Calculated properties

low-density amorphous InGaZnO<sub>4</sub> (4.75 g/cm³), O atom (bonded to 2 In and 1 Ga; 3.32 Å from the defect) at interstitial H (charge -1; as H on metal; nearest metals Zn at 1.7 Å, In at 1.9 Å, In at 3.4 Å, Zn at 3.5 Å and Ga at 3.5 Å); r²SCAN (remark: such values missed their lab check; a learned potential made the glass; usually not the lowest form at this charge; includes a lasting rearrangement of the glass); quadrupole coupling C_Q of ¹⁷O -5.25 MHz; field-gradient asymmetry η 0.83
a-In-Ga-O (cation ratio In:Ga = 1:1), O atom (bonded to 2 In and 2 Ga; 2.80 Å from the defect) at interstitial H (charge -1; as H on metal; nearest metals Ga at 1.6 Å, Ga at 2.0 Å, Ga at 2.8 Å, In at 3.2 Å and In at 3.2 Å); r²SCAN (remark: such values missed their lab check; a learned potential made the glass; usually not the lowest form at this charge); quadrupole coupling C_Q of ¹⁷O 3.19 MHz; field-gradient asymmetry η 0.09